Calculated properties

Fe6Ga2Al (C2/m)
functional: DFT (r2SCAN)
atomic volume: 13 Å³/atom

CeY3Rh4P4 (C2)
functional: PET-OMat-S (machine-learned potential)
atomic volume: 19 Å³/atom

HfZr3Pd4Ge4 (Cm)
functional: DFT (r2SCAN)
atomic volume: 18 Å³/atom

La₂NiSb (Pnma)
functional: DFT-PBEsol
atomic volume: 27 Å³/atom

Ta₂NiSi₂ (C2/m)
functional: DFT (r2SCAN)
atomic volume: 14 Å³/atom

Na₅SbO₅ (C2/m)
functional: hybrid DFT (HSE06)
atomic volume: 13 Å³/atom

Cr₃CoTe₄Br₄ (P1)
functional: rVV10
atomic volume: 26 Å³/atom

TaNbB₂ (P4/mmm)
functional: MS-PBEl
atomic volume: 12 Å³/atom